Calculated properties

Task: estimate the r2SCAN result for GdO8P2Yb [No. 119].
Answer: ytterbium 4f occupation number per atom 13, ytterbium 4f band centre (filled states only, valence band top at zero) -1.43 eV, phosphorus 3p occupation number per atom 1.0, phosphorus 3p band centre (filled states only, valence band top at zero) -5.05 eV, oxygen 2p occupation number per atom 5.0 and oxygen 2p band centre (filled states only, valence band top at zero) -2.61 eV

Task: estimate the r2SCAN result for Hf2ZrSb [Cmcm].
Answer: density of states at the Fermi level with spin-orbit coupling 0.52 per eV per atom

Task: estimate the r2SCAN result for Y3Ga5SnO14 [P321].
Answer: bulk elastic modulus 148 GPa

Task: estimate the r2SCAN result for AgIn3Pd4Sr2 [No. 115].
Answer: palladium 4d occupation number per atom 9.5, mean energy of the filled palladium 4d states measured from the Fermi level -2.91 eV, silver 4d occupation number per atom 9.9, mean energy of the filled silver 4d states measured from the Fermi level -4.68 eV, indium 5s occupation number per atom 1.4 and mean energy of the filled indium 5s states measured from the Fermi level -5.72 eV

Q: What does r²SCAN+rVV10 give for Cu3F4H8N2O12P4 [No. 14]?
A: The closest N–H contact distance is 1.02 Å, the closest P–O contact distance is 1.49 Å, the closest P–F contact distance is 1.56 Å and the closest Cu–O contact distance is 1.88 Å.

Q: What does r2SCAN give for AuCaIn5 [No. 123] (remark: metallic, and in good metals electrons carry most of the heat)?
A: The Pugh ratio (K/G) is 3.52, the longitudinal wave speed c_L is 3.07 km/s, the transverse wave speed c_T is 1.39 km/s, the Debye-averaged speed of sound is 1.57 km/s, the Debye temperature (Θ_D) is 160 K and the minimum lattice thermal conductivity κ_min is 0.38 W/(m·K).

Q: What does r²SCAN + spin-orbit coupling give for γ-N?
A: The hole-band spin splitting is 0.00 meV, the linear spin-splitting coefficient for holes is 0.00 eV Å, the conduction-electron spin splitting is 0.00 meV and the SOC-induced spin-splitting parameter α (conduction band) is 0.00 eV Å.

Q: What does r2SCAN give for Ag4TeS4 [I4/m]?
A: The rigidity modulus is 5.5 GPa, the modulus of elasticity is 16.0 GPa, the transverse contraction ratio is 0.45, the crystallographic density D_x is 5.34 g/cm^3, the bulk modulus is 52.6 GPa and the universal anisotropy index (5G_V/G_R + K_V/K_R − 6) is 9.8.

Task: estimate the r²SCAN+rVV10 result for C12H11IN2O [No. 2].
Answer: splitting of the top two valence bands 0.09 eV

Task: estimate the r2SCAN result for GaGe3Ir4La2 [No. 115].
Answer: real part ε_1 of the complex permittivity for 633 nm light 2.4 and imaginary part of the dielectric function at 633 nm 16

Q: What does r2SCAN give for Ge5La3 [No. 190]?
A: The d_NN(Ge–Ge) is 2.53 Å and the closest La–Ge contact distance is 3.16 Å.

Q: What does r2SCAN give for Pt6GaGe [I-42m]?
A: The crystallographic density D_x is 18 g/cm^3.

Q: What does r²SCAN+rVV10 give for Cs2Ca3Cl8 [C2/m]?
A: The E_hull is 57 meV per atom, the E_coh per atom is 4.10 eV per atom and the crystallographic density D_x is 2.45 g/cm^3.

Q: What does r2SCAN give for CaIrSn [Pnma]?
A: The ΔH_f is -0.6 eV per atom.

Q: What does r2SCAN give for AsNi8 [No. 139]?
A: The elastic constant C11 is 350 GPa, the elastic constant C12 is 107 GPa, the elastic constant C13 is 167 GPa, the elastic constant C33 is 284 GPa, the elastic constant C44 is 114 GPa and the elastic constant C66 is 46.9 GPa.

Task: estimate the r²SCAN+rVV10 result for RbPu3I8 [R-3m].
Answer: D(E_F) 1.15 per eV per atom

Task: estimate the r2SCAN result for Fe2NbTi [No. 123].
Answer: D(E_F) 0.84 per eV per atom

Task: estimate the r2SCAN result for Ge2Y [No. 65].
Answer: optical reflectivity R at 450 nm 47 %, optical reflectivity R at 550 nm 47 %, optical reflectivity R at 633 nm 56 % and optical reflectivity R at 650 nm 57 %

Q: What does r²SCAN+rVV10 give for Br6Cs2PbZn [No. 225]?
A: The ΔH_f is -1.4 eV per atom.

Q: What does r²SCAN+rVV10 give for Cl5PtRa [No. 15]?
A: The E_hull is 3 meV per atom, the E_coh per atom is 3.71 eV per atom and the crystallographic density D_x is 5.54 g/cm^3.

Task: estimate the r2SCAN result for Bi6O18TeTi3 [No. 1].
Answer: tellurium 5s occupation number per atom 0.7, tellurium 5s band centre (filled states only, valence band top at zero) -9.65 eV, tellurium 5p occupation number per atom 1.2, tellurium 5p band centre (filled states only, valence band top at zero) -5.67 eV, oxygen 2p occupation number per atom 5.0 and oxygen 2p band centre (filled states only, valence band top at zero) -2.42 eV

Task: estimate the r2SCAN result for ScMg2Pd2Zn2 [C2/m].
Answer: main component V_zz of the EFG tensor at Zn -1.76 ×10²¹ V/m², EFG asymmetry parameter η at the Zn site 0.02, magnitude of C_Q(Zn) 5.19 MHz and maximum zinc nuclear quadrupole resonance (NQR) frequency 1.56 MHz

Q: What does r²SCAN+rVV10 give for C22H26CdCl2N6O12 [No. 2]?
A: The average net Bader charge per N atom is -1.31 e, the average net Bader charge per H atom is 0.26 e, the average net Bader charge per Cd atom is 1.39 e, the average net Bader charge per C atom is 0.29 e, the average net Bader charge per O atom is -1.12 e and the average net Bader charge per Cl atom is 3.32 e.

Q: What does r2SCAN give for Au4La2SbSn [No. 164]?
A: The average net Bader charge per La atom is 1.69 e, the average net Bader charge per Au atom is -0.84 e, the average net Bader charge per Sn atom is 0.14 e and the average net Bader charge per Sb atom is -0.15 e.

Task: estimate the r²SCAN+U shifted to the HSE06 gap result for As2CrLaO8 [No. 164].
Answer: long-wavelength refractive index 1.82, optical dielectric constant 3.32, real refractive index (589 nm) 1.85, long-wavelength Δn 0.032, birefringence at 589 nm 0.032 and ν_d 41

Q: What does r²SCAN+rVV10 give for CsHg2I6Na [No. 148]?
A: The E_hull is 74 meV per atom, the E_coh per atom is 2.00 eV per atom, the crystallographic density D_x is 4.44 g/cm^3 and the formation energy with SOC is -0.786 eV per atom.

Task: estimate the r2SCAN result for NbTi5Zn4 [No. 123].
Answer: ΔH_f -0.2 eV per atom

Q: What does HSE06 give for CsO3Sb [No. 148]?
A: The calculated smallest direct gap is 4.57 eV, the calculated fundamental gap including spin–orbit effects is 4.38 eV and the calculated min. direct gap (incl. SOC) is 4.55 eV.

Task: estimate the r²SCAN+rVV10 result for C24H40N2O4 [No. 2].
Answer: elastic constant C45 0.2 GPa, elastic constant C46 0.8 GPa and elastic constant C56 0.8 GPa

Q: What does r2SCAN give for Y6BiAs3S2 [C2/m]?
A: The closest Y–As contact distance is 2.81 Å, the closest Y–S contact distance is 2.84 Å and the closest Y–Bi contact distance is 3.02 Å.

Q: What does r2SCAN give for ZrNiIn5 [P4/mmm]?
A: The ħω_p (intraband, unscreened) is 4.77 eV, the minimum principal-axis bare plasma energy ħω_p,min is 3.70 eV, the lowest plasmon excitation energy is 12.64 eV, the total solar absorptance of an opaque surface is 38 %, the visible light transmittance of a 10 nm film is 16 % and the spectral width of the indefinite-permittivity range is 0.00 eV.

Q: What does HSE06 give for Na2O6Sc2Tc [No. 12]?
A: The calculated smallest direct gap is 3.52 eV.